Crystal  Space group  Case  Theory  Remark  Magnetic moment [μB/atom]
Zr₂TiGa₂ (101) surface  P4/mbm  9.9 Å thin film  DFT (PBEsol)  -  0.1
CoPdPt₂Cu₁₀  Pm  -  DFT (r2SCAN)  -  0.1
BaAuNiF₆  C2  -  DFT (r2SCAN)  -  0.1
Cs₂MoOF₅ (100) surface  I4mm  9.7 Å thin film  hybrid DFT (HSE06)  -  0.1
Ba₂LaRuS₂O₄  I4/mmm  -  DFT (PBEsol)  not the ground state  0.2
Ni₈Al  I4/mmm  -  DFT (r2SCAN)  -  0.4
LiFePb₂O₆  R3  -  hybrid DFT (HSE06)  doubtful: the run may have ended in a false, metastable or unconverged electronic or spin state  0.1
VSiSb (100) surface  P4/nmm  7.0 Å thin film  MVS  -  0.3
dittmarite-type KH₂NiPO₅ (100) surface  -  11.0 Å thin film  DFT (PBEsol)  -  0.2
NbFeGe  Pnma  (010) surface, 7.6 Å film  HSE12s  -  0.9
MnRh5In4  P4/mmm  (110) surface, 4.5 Å film  DFT (r2SCAN)  -  0.5
Rh₂Ni₃  -  (001) thin film, approximately 13 Å thick, {110} in cubic notation, with platinum replacing the outermost nickel  DFT (r2SCAN)  -  0.7
Ta4VS8  Cm  -  DFT (r2SCAN)  -  0.2
Fe₂Ir₃Zn (110) surface  P4/mmm  7.6 Å thin film  MVS  -  1.4
Co5Pd3  R3m  (11-20) surface, 5.2 Å film  r²SCAN+rVV10  -  1.4
IrRhCoAl₃ (110) surface  P4mm  4.2 Å thin film  PBEsol+SOC  -  0.1
Ir₂BiO₆  P3̄1m  -  HISS  not the ground state  0.3
Co₅Ni₂ (001) surface  C2/m  10.8 Å thin film  r²SCAN+rVV10  -  1.6
Fe₈Sn (001) surface  I4/mmm  7.1 Å thin film  DFT (r2SCAN)  -  2.5
Fe5Co6Al  Immm  -  hybrid DFT (HSE06)  -  2.1
NbV₂Ga₂ (001) surface  C2/m  9.7 Å thin film  vdW-DF-C09  -  0.4
FeCr2Se4  C2/m  (010) surface, 5.4 Å film  DFT (r2SCAN)  -  1.0
Mg₂MnCl₆  C2/m  free-standing 2D crystal, layer count 1  PBEsol+SOC  -  0.6
BaSrMn₂F₁₂  R3̄m  -  hybrid DFT (HSE06)  -  0.4